Q: What does PBEsol give for a neutral Ti-on-V antisite in Ti2V3Fe (R-3m) (24-atom cell)?
A: The DOS near E_F (about ±0.4 eV) is 1.146 states/eV per atom.

Task: estimate the LDA result for GeSe3Sn (#14) (remark: doubtful: it includes the strain energy of another functional's geometry).
Answer: enthalpy of formation -0.30 eV/atom

Q: What does HSE06 give for Ca4O13STa4 (#25) (mid pair)?
A: The calculated width of the largest electronic gap close to E_F is 2.508 eV, the calculated HOMO-LUMO energy gap ΔE_HL is 2.508 eV and the energy of the pair relative to the two isolated defects is -2.258 eV.

Q: What does r2SCAN give for Bi substituting for Hf in tetragonal SrHfO3 (I4/mcm) (1 in 8) (remark: doubtful: the moment doesn't fit the electron count, so bands are partly filled on this k-mesh)?
A: The net spin magnetisation per cell is 0.778 Bohr magnetons and the maximum atom-resolved spin moment is 0.142 Bohr magnetons.

Q: What does TASK give for an ultrathin sheet of BrCrSe (#59) (1-layer slab)?
A: The work function φ is 6.50 eV.

Q: What does PET-OMat-S (machine-learned potential) give for a Sn atom occupying an In lattice site (Sn_In) (site 1 of 2) in AlIn2P3 (#20) (1/8 substitution)?
A: The substitutional energy is 0.73 eV.

Task: estimate the EAM (force field) result for Pd2Pt7 (#162).
Answer: bulk modulus B 281 GPa

Task: estimate the OFR2 result for an In atom occupying a Mg lattice site (In_Mg) in AuGa3Mg3Pd2 (#189) (1/9 substitution) (remark: doubtful).
Answer: DOS near E_F (about ±0.4 eV) 0.293 states/eV per atom